Computed values

Task: estimate the HSE06+D3(BJ)//r2SCAN+rVV10 result for a single Co adatom on α-cristobalite SiO2(101) with 4.9 Si-H per nm² (unreacted with the surface) (remark: the same calculation in r2SCAN+rVV10 missed its lab check; rests on an intact structure that is metastable against reacting with the surface).
Answer: binding energy against the free atom (positive if bound) 0.06 eV

Task: estimate the RPBE result for one adsorbed Re atom on an Ag(111) substrate (unreacted with the surface) (remark: the same calculation in r2SCAN+rVV10 missed its lab check).
Answer: binding energy against the free atom (positive if bound) 1.44 eV

Task: estimate the PBEsol result for an isolated Ir adatom on clean m-WO3(001) (unreacted with the surface) (remark: the same calculation in r2SCAN+rVV10 missed its lab check; an atom lies within the surface).
Answer: binding energy against the free atom (positive if bound) 4.75 eV

Task: estimate the PBEsol result for a single Mn atom adsorbed on clean TiC(100) (unreacted with the surface) (remark: the same calculation in r2SCAN+rVV10 missed its lab check).
Answer: binding energy against the free atom (positive if bound) 2.46 eV